hydroxylated (0001) surface of α-Al2O3 with a bridging OH density of 15.3 nm⁻², Al atom (in CH3AlClO3; bonded to O and Cl, and to 3 O of the surface) of the adsorbed product of the step O-AlMeCl* + O3 → O-AlCl(OOOMe)* (earlier: AlMe2Cl monomer binds at O-H and loses Me as CH4), at a coverage of 0.73/nm² / HSE06 ΔSCF on r²SCAN+rVV10 geometries (remark: not checked against measurements; the product may have lower forms) / core-level Al 2p3/2 binding-energy shift (relative to Al bonded to 2 C and Cl in gaseous AlMe2Cl): -2.03 eV
bare AlN(10-10), surface Al atom (bonded to 3 N, and to Cl of the adsorbate; level with the adsorbate-free surface's top heavy atom) beside reacted SiHCl3 (split into Cl2HSi (on Al and N) and Cl (on Al)), coverage 1.08 per nm² / PBEsol ΔSCF on r²SCAN+rVV10 geometries (remark: its lab check passed, but had no case like this; other products may be lower) / core-level Al 2p3/2 binding-energy shift (relative to the substrate's own line): 1.15 eV